gas-phase reaction of Ru(CO)₃ with H₂ giving the oxidative-addition product RuH₂(CO)₃ | ωB97X-D3(BJ) | ΔS_rxn at 298 K and 1 bar: -121.5 J/(mol K) | ΔZPE of reaction: 16.5 kJ/mol